substitutional Cl on the Al site at the Σ7(321)[-111] symmetric tilt grain boundary in CsCl-type RuAl, solute coverage 3.0 atoms/nm² by PBEsol + Landauer transport (remark: the same calculation in r2SCAN missed its lab check on pure metals' clean boundaries; the solute changed the boundary's structure; may not be converged) → specific resistance added to the clean boundary's 0.46 fΩ m², specific resistance 1.53 fΩ m², mean electron reflection probability 67.6 %, Landauer conductance per area 0.4428 ×10¹⁵ S/m²